{"formula": "GeSiO4", "sg": "P2_1", "case": "+3% uniaxial deformation along [100]", "xc": "MS2", "CBM effective mass [m_e]": 0.57}
{"formula": "Cd2ZnS2Se", "sg": "Imm2", "case": "+2% uniaxial deformation along [100]", "xc": "GGA-PBEsol", "CBM effective mass [m_e]": 0.10}
{"formula": "Pb2ZrSnO6", "sg": "R3m", "xc": "GGA-PBE", "CBM effective mass [m_e]": 0.36}
{"formula": "HfMoTiO6", "sg": "P3m1", "xc": "GGA-PBEsol", "remark": "doubtful: the gap is so narrow that the bands may be inverted", "CBM effective mass [m_e]": 1.11}
{"formula": "Sc7InN8", "sg": "C2/m", "xc": "GGA-PBE", "CBM effective mass [m_e]": 0.33}
{"formula": "PbMgSSe", "sg": "Pmm2", "xc": "GLLB-SC", "CBM effective mass [m_e]": 0.49}
{"formula": "CsLaZr2O6", "sg": "Amm2", "case": "-3% strain along [010], no Poisson relaxation", "xc": "r²SCAN", "CBM effective mass [m_e]": 0.63}
{"formula": "γ-copper(I) bromide", "case": "(111) plane strained biaxially by +2%", "xc": "r²SCAN", "CBM effective mass [m_e]": 0.19, "experimental value": "unstrained CuBr (cubic (Td), F-43m): electron mass 0.25 m_e (single crystal)"}
{"formula": "Ca2PBr", "sg": "P-6m2", "xc": "LDA", "remark": "doubtful", "CBM effective mass [m_e]": 0.66}
{"formula": "LaY2LuO6", "sg": "P3m1", "xc": "GGA-PBE", "CBM effective mass [m_e]": 1.71}
{"formula": "YSc4GaN6", "sg": "Cm", "case": "constrained to the YSc4InN6 lattice", "xc": "AM05", "CBM effective mass [m_e]": 0.30}
{"formula": "Sn3SiO8", "sg": "Pmmm", "case": "(010) plane strained biaxially by +2%", "xc": "r2SCAN+rVV10", "CBM effective mass [m_e]": 0.20}
{"formula": "lead iodide (PbI2)", "case": "2D slab", "xc": "GGA-PBE", "CBM effective mass [m_e]": 0.28}
{"formula": "Ba2YInSe5", "sg": "Cmc2_1", "case": "(001) plane strained biaxially by -1%", "xc": "GGA-PBEsol", "CBM effective mass [m_e]": 0.20}
{"formula": "WMo3O12", "sg": "Pm", "case": "(001) plane strained biaxially by +0.75%", "xc": "rev-vdW-DF2", "CBM effective mass [m_e]": 0.98}
{"formula": "NbSe2Br2", "sg": "C2/m", "case": "+2.4% biaxial strain in the (001) plane", "xc": "GGA-PBE", "CBM effective mass [m_e]": 0.55}
{"formula": "Sn3GeSe4", "sg": "Pm", "case": "(001) plane strained biaxially by +1%", "xc": "r2SCAN+rVV10", "CBM effective mass [m_e]": 0.30}
{"formula": "YGaAl2N4", "sg": "P-42m", "case": "shear strain of +5.4% between the [110] and [001] directions", "xc": "TPSS", "CBM effective mass [m_e]": 0.23}
{"formula": "ZrSn3Se8", "sg": "P-3m1", "case": "under biaxial strain of +1.5% in the (0001) plane, other dimensions fixed", "xc": "r²SCAN", "CBM effective mass [m_e]": 0.42}
{"formula": "Ba2LaNbO6", "sg": "C2/m", "case": "(100) plane strained biaxially by -3%", "xc": "LDA", "remark": "doubtful", "CBM effective mass [m_e]": 0.75}
{"formula": "Ge2ZrSiO6", "sg": "P4/mmm", "xc": "LDA", "CBM effective mass [m_e]": 0.22}
{"formula": "AuCuCl2", "sg": "P3m1", "xc": "GGA-PBE", "remark": "doubtful: the gap is so narrow that the bands may be inverted", "CBM effective mass [m_e]": 0.23}
{"formula": "10H-silicon carbide", "sg": "P3m1", "case": "under 5 GPa", "xc": "r²SCAN", "CBM effective mass [m_e]": 0.46, "experimental value": "SiC (6H, P63mc) at ambient pressure: electron mass 0.61 m_e"}
{"formula": "zinc metavanadate (ZnV2O6)", "sg": "C2", "case": "(001) plane strained biaxially by +0.75%", "xc": "GGA-PBE", "CBM effective mass [m_e]": 3.85}
{"formula": "BaSrTi2O6", "sg": "Fm-3m", "case": "-1.5% uniaxial strain along [111]", "xc": "GGA-PBEsol", "CBM effective mass [m_e]": 0.54}
{"formula": "Ge2Bi2S5", "sg": "Cm", "xc": "r²SCAN", "CBM effective mass [m_e]": 0.34}
{"formula": "Li2ZnTiO4", "sg": "P-6m2", "xc": "r²SCAN", "remark": "doubtful", "CBM effective mass [m_e]": 0.93}
{"formula": "Cu3In2AlO6", "sg": "C2/m", "case": "under 12 GPa", "xc": "TPSS", "CBM effective mass [m_e]": 0.52}
{"formula": "InGaO3", "sg": "R3c", "case": "+4.5% strain along [0001], no Poisson relaxation", "xc": "GGA-PBEsol", "CBM effective mass [m_e]": 0.16}
{"formula": "CdHgZn3S5", "sg": "R3m", "case": "under biaxial strain of -2.25% in the (11-20) plane, other dimensions fixed", "xc": "GGA-PBEsol", "CBM effective mass [m_e]": 0.13}
{"formula": "SnSi11", "sg": "R3", "xc": "optB88-vdW", "CBM effective mass [m_e]": 0.28}
{"formula": "CaC2-type barium peroxide", "xc": "vdW-DF-cx", "CBM effective mass [m_e]": 0.54}